Calculated properties

Ca$_3$FeN$_3$ (Cmcm) | r²SCAN | formation energy: -0.9 eV per atom
Sr$_2$PdSn$_3$ (Fmmm) | PBEsol | formation energy: -0.7 eV per atom
Mg$_3$IrCu$_2$ (P$\bar{3}$m1) | TM (remark: doubtful: it includes the strain energy of another functional's geometry) | formation energy: -0.1 eV per atom
Ca$_2$AlGaO$_5$ (P1) | PBEsol | formation energy: -2.8 eV per atom
Ga2Al3PAs4 (Imm2) | mBEEF (remark: doubtful: it includes the strain energy of another functional's geometry) | formation energy: -0.6 eV per atom
BiSbS4 (Cm) | r²SCAN+D3(BJ) | formation energy: -0.4 eV per atom
YZrBi (P4/nmm) | PBEsol | formation energy: -0.7 eV per atom
Hf3TiP4 (P3m1) | HSE06 (remark: doubtful: it includes the strain energy of another functional's geometry) | formation energy: -1.4 eV per atom
Na$_2$ScSbSe$_2$S$_2$ (P2/m) | PBEsol | formation energy: -1.2 eV per atom
Sc$_8$AlInSe$_2$S$_4$ (C2/m) | PBEsol | formation energy: -1.5 eV per atom
FeCu$_4$Se$_3$S (Cm) | MACE-MPA-0 (machine-learned potential) | formation energy: -0.2 eV per atom
La$_2$Ag$_2$O$_5$ (C2/m) | PBEsol | formation energy: -2.0 eV per atom
KPbF2Br (Cmcm) | SCAN+rVV10 (remark: doubtful: it includes the strain energy of another functional's geometry) | formation energy: -2.4 eV per atom
RuRh$_2$Pd (P4/mmm) | r²SCAN+SOC | formation energy: 0.0 eV per atom
CaPdF5 (C2/c) | r²SCAN | formation energy: -2.6 eV per atom
Ba2ZnAl2 (Immm) | vdW-DF (remark: doubtful: it includes the strain energy of another functional's geometry) | formation energy: -0.3 eV per atom
LaTiO$_3$ (C2/m) | OFR2 (remark: doubtful: it includes the strain energy of another functional's geometry) | formation energy: -3.3 eV per atom
HgAl$_2$Te$_2$Se$_2$ (P1) | PBEsol | formation energy: -0.5 eV per atom
HfZrNb$_2$Se$_6$Te$_2$ (Pm) | LDA (remark: doubtful: it includes the strain energy of another functional's geometry) | formation energy: -1.0 eV per atom
PbI$_2$ (P3m1), two-dimensional (2D) nanosheet, layer count 1 | HSE06 (remark: doubtful: it includes the strain energy of another functional's geometry) | formation energy: -0.8 eV per atom
Ca2MgIn3Zn8 (P-4m2) | PET-MAD-S 1.6 (machine-learned potential) | formation energy: -0.2 eV per atom
Ag$_2$GaS$_3$ (Cc) | r²SCAN | formation energy: -0.4 eV per atom
Zr$_{10}$Ga$_2$Cd$_3$In (Fmm2) | PET-OMat-S (machine-learned potential) | formation energy: -0.2 eV per atom
Zn4SnGe3N8 (P1) | PET-OMat-S+D3(BJ) (machine-learned potential) | formation energy: -0.3 eV per atom